formula  symmetry  case  functional  remark  result  experimental value
LaScNi₂Ga₂ (101̄0) surface  P3̄m1, #164  14.7 Å thick film  SOGGA  doubtful: the cells may differ in a second way, such as a distortion that only some of them made, so their differences needn't come from the stated change  D(E) averaged from about 0.2 eV below to about 0.2 eV above EF 0.752 states/eV per atom  -
Ag₄Cu  P4/nmm, #129  -  PET-MAD-S 1.6 (machine-learned potential)  -  volume per atom 16 Å³/atom  -
Ni₂Si (010) surface  Pmmn, #59  5.6 Å thick film  HSE  -  computed band-gap energy 0.0 eV  bulk Ni2Si (Pnma): band gap = 0 eV (metallic, no gap)
Sn₂SbAsSTe₄  C2/m, #12  -  HSE  doubtful: it includes the strain energy of another functional's geometry  excess enthalpy over a mechanical mixture of P3̄m1 Sn₂Sb₂STe₄ and P3̄m1 Sn₂As₂STe₄ 2.958 meV atom⁻¹  -
ZrSe₂  Pca2₁, #29  -  LAK  doubtful: it includes the strain energy of another functional's geometry  formation enthalpy -1.3 eV atom⁻¹  -
TlIO₃  R3m, #160  neutral I-on-Tl antisite, 45-atom supercell  PBE0  -  net magnetic moment of the simulation cell (spin only) 2 Bohr magnetons; max. atomic spin moment ms 1.177 Bohr magnetons  -
LaCoNiP₂ (100) surface  I4̄m2, #119  7.6 Å thick film  HSE  -  magnetic moment per atom 0.3 μ_B/atom  -
Ca₂MgCu₂  P3̄m1, #164  -  GGA-PBEsol  -  D(E) averaged from about 0.4 eV below to about 0.4 eV above EF 0.679 states/eV per atom  -
NbMn₂S₆  -  sheet  r2SCAN+rVV10  -  workfunction 5.5 eV  -
hexagonal K3Bi  P63/mmc  (0001) surface, 16.3 Å film  HSE  -  ⟨dNN⟩ 3.618 Å; slab thickness between the outermost nuclei 14.58 Å; minimum nearest-neighbour distance 3.573 Å  -
Mn₆Ge₂P  P6̄2m, #189  neutral Ge vacancy, 27-site supercell, all Δμ = 0 relative to the elemental phases  MACE-MPA-0 (machine-learned potential)  -  E_f 2.5 eV  -
CaLaPd₅P₂  P4/mmm, #123  Sr on the Ca site, 1/4 substitution  r²SCAN  -  D(E) averaged from about 0.4 eV below to about 0.4 eV above EF 0.239 states/eV per atom  -
L12 TiPt₃  Pm3̄m, #221  Zr on the Pt site, 1/24 substitution  GAM  doubtful  D(E) averaged from about 0.4 eV below to about 0.4 eV above EF 0.694 states/eV per atom  -
BeZnSi₂As₄  I4̄, #82  Hg on the Zn site, 1/4 substitution  PET-MAD-S 1.6 (machine-learned potential)  -  substitution energy E_sub 1.2 eV  -
MgCd₂Se₃ (010) surface  Imm2, #44  12.8 Å thick film  HSEsol  -  computed Eg^dir 2.426 eV  -
Sc₂Pd₃Al  P3̄m1, #164  -  r²SCAN  -  computed band-gap energy 0.0 eV  -